## free-standing slab model of the anatase (I41/amd) TiO2 (110) surface containing 13 cation layers, no adsorbates
r²SCAN+rVV10 results
remark: not checked against measurements
interlayer spacing between cation layers 1 and 2 (numbered from the surface, averaged over both faces): 0.779 Å
interlayer spacing between cation layers 2 and 3 (numbered from the surface, averaged over both faces): 1.657 Å
interlayer spacing between cation layers 3 and 4 (numbered from the surface, averaged over both faces): 1.147 Å
interlayer spacing between cation layers 4 and 5 (numbered from the surface, averaged over both faces): 1.449 Å
interlayer spacing between cation layers 5 and 6 (numbered from the surface, averaged over both faces): 1.275 Å
interlayer spacing between cation layers 6 and 7 (numbered from the surface, averaged over both faces): 1.353 Å

## Al(CH3CH(CH2)CH3)(acac)* → Al(acac)* + CH3CH(CH2)CH3* on the Al/Ir-terminated IrAl(110) surface, acac: acetylacetonate
rev-vdW-DF2 results
length of the breaking Al-C bond in the transition state: 3.16 Å
abs(ν_imag) at the TS, rigid slab: 35 cm-1
transition-state net Bader charge of the adsorbate: 0.93 e
change in forward activation energy on including zero-point energy: 0.02 eV

## a shorted capacitor of wurtzite Al0.67Sc0.33N (0001) between Pt(111) electrodes, 8 cation planes thick, ordered alloy with zigzag chains of the rarer cation, fcc Pt strained to fit the film, abrupt single-domain model, with Mg in place of all the outermost cations at its top interface, polarized toward the top interface, polarity named as it started, at the interface that the polarization points away from
r²SCAN+rVV10 results
remark: not checked against measurements; the film didn't stay uniform, so its phase and any polarization are only the starting ones
areal number density of film Al to electrode Pt contacts: 21.7 per nm²
d_min(Al_film–Pt_electrode): 3.00 Å
average length of interfacial contacts between Al atoms of the film and Pt atoms of the electrode: 3.05 Å

## α-quartz SiO2 (P3221), Cu on Si's site, net spin 3 μB at charge 0 and 2 μB at charge -1
HSE06 results
remark: from an extrapolated curve; such barriers missed their lab check, and real ones can be far lower
classical thermal barrier for hole capture from the 1D configuration-coordinate model, starting charge state -1: 0.43 eV

## gas-phase reaction SiMe2(NMe2)2 + NH3 → SiMe2(NH2)(NMe2) + HNMe2
CCSD(T)//PBE0-D3(BJ) results
remark: not checked against measurements
reaction enthalpy at 298 K: 4.6 kJ/mol

## surface reaction Cp(ads) → CHCHCHCHCH(ads) on W(110)
rev-vdW-DF2 results
remark: not checked against measurements
reaction energy E_rxn, non-interacting separate adsorbates: -0.74 eV

## rutile TiO2 supercell (8 formula units) containing 1 oxygen vacancy and 2 Ga substituting for Ti, lowest-energy configuration found, (001) film under 0% biaxial strain, space group P1, ideal rutile axes with a ≤ b
PBEsol results
remark: the same calculation in PBEsol on the r2SCAN+rVV10 structure missed its lab check
ion-clamped dielectric constant in the a direction: 5.97
high-frequency dielectric constant along b: 6.06
high-frequency relative permittivity parallel to the c axis: 6.95

## amorphous phase of In-Ga-Zn-O with 2:2:1 cation stoichiometry, In atom (bonded to 6 O; 3.54 Å from the defect) at interstitial H (charge -1; as H on metal; nearest metals Ga at 1.6 Å, Ga at 2.4 Å, Zn at 2.5 Å, Zn at 3.0 Å and In at 3.5 Å)
HSE06 on r²SCAN geometries results
remark: such values missed their lab check, which had only other elements; a learned potential made the glass; usually not the lowest form at this charge; includes a lasting rearrangement of the glass
¹¹⁵In quadrupole coupling C_Q (eQV_zz/h): 296 MHz

## 3C-SiC (F-43m), S on C's site
r2SCAN results
number of unpaired electrons per defect of charge +2: 0.0
number of unpaired electrons per defect of charge +1: 1
m_loc(S), q = +1, PAW-sphere projection: 0.01 μ_B

## amorphous phase of In-Ga-Zn-O with 1:3:2 cation stoichiometry, O atom (bonded to 2 Ga and 1 Zn; 3.04 Å from the defect) at interstitial H (charge -1; as a hydroxyl; nearest metals Ga at 2.4 Å, Zn at 2.6 Å, In at 2.9 Å, Zn at 3.0 Å and Zn at 3.0 Å)
r2SCAN results
remark: not checked against measurements; a learned potential made the glass; metals trap two of the electrons, and in HSE06 such forms are almost never as stable as charge +1; includes a lasting rearrangement of the glass; without the cell's charged background, about 0.2 eV higher per unit of positive charge; with the core hole its sign may differ
O 1s BE shift (initial state only) vs. mean O BE of the defect-free film: 0.12 eV
O 1s binding energy shift in the initial-state approximation, relative to the same atom without the defect: -0.04 eV

## thiospinel CuIr2S4 (Fd-3m), r2SCAN structure
r²SCAN+SOC results
mean Fermi velocity vF: 2.30 ×10⁵ m/s

## the gas-phase insertion HfF4 + SiH2 → Hf(SiH2F)F3
transition-state theory with Eckart tunneling on PW6B95-D3(BJ)//ωB97X-D3(BJ) results
remark: the same calculation in ωB97M-V missed its lab check on rates; in ωB97M-V at 300 °C it's limited by collisions, so only an upper bound; overstated, as the saddle lies below the reactants; may be far slower at low pressure
log₁₀ of the second-order rate constant (cm³ molecule⁻¹ s⁻¹) in the infinite-pressure limit at 100 °C: -9.4
log₁₀ of the second-order rate constant (cm³ molecule⁻¹ s⁻¹) in the infinite-pressure limit at 200 °C: -9.3
log₁₀ of the second-order rate constant (cm³ molecule⁻¹ s⁻¹) in the infinite-pressure limit at 300 °C: -9.3
log₁₀ of the second-order rate constant (cm³ molecule⁻¹ s⁻¹) in the infinite-pressure limit at 400 °C: -9.2

## the aqueous cleavage of the Si-N bond of Si(NH2)2(OH)-NHSiH3 (a cluster model of silicon nitride) by acid hydrolysis with H3O⁺, no further explicit waters, etchant at 1 mol/L, associative path
r²SCAN-D4/SMD//B3LYP-D4 results
remark: this method missed its lab check; with so few waters the separated reactants lie too high, so the etchant seems too reactive
ΔG of the product complex vs. separated reactants (25 °C): -121.0 kJ/mol

## aqueous cleavage of the In-O bond of In(OH)2(H2O)-OSn(OH)3 (a cluster model of an oxide of In, Ga, Zn or Sn, such as IGZO or ITO) by OH⁻, 1 M etchant, +3 explicit H2O, hydrolytic cleavage
ωB97M-V/C-PCM//B3LYP-D4 results
remark: this method missed its lab check; includes the metal's uptake of water; the metal may hold too few waters; forms with a further bridge, which can be much lower, were left out
Gibbs free energy of the reactant complex relative to the separated reactants at 25 °C: -153.9 kJ/mol
Gibbs energy of activation Δ‡G from separated reactants (indium–oxygen bond cleavage, T = 25 °C): -107.0 kJ/mol
ΔG of the product complex vs. separated reactants (25 °C): -113.1 kJ/mol

## 2H-WS2 (space group P63/mmc) with P replacing 1.56% of the S atoms (5.7×10²⁰ cm⁻³), layered crystal in bulk form, neutral dopant superlattice, r2SCAN+rVV10 cell parameters of the undoped host, SOC excluded
r²SCAN on r²SCAN+rVV10 geometries results
remark: not checked against measurements
energy of the conduction valley at 0.25 of the way from K to H relative to the band edge (undoped host): 0.168 eV
change on doping in the energy of the conduction valley at 0.25 of the way from K to H relative to the band edge: -0.002 eV

## uncovered monoclinic HfO2 (001), etch step *HfBr2 + HBr(g) → *HfBr2-Br + H (on 1 O) (HBr splitting its H-Br bond; once the site has reacted with 2 HBr), 1.06 nm² slab cell
r²SCAN+rVV10 results
remark: not checked against measurements; other bonds change too; the product isn't quite the equation's; the surface is metastable, as it has a lower form
transition-state energy relative to the final state, ETS − EFS: 1.11 eV